NV⁻ centre (side: C, back: C) in (+2, +2, 0)%-strained 3C-SiC / PBE (216 sites) / D 747.8 MHz / rhombic zero-field splitting parameter E 277 MHz / isotropic ¹³C HFCC at C1 62.4 MHz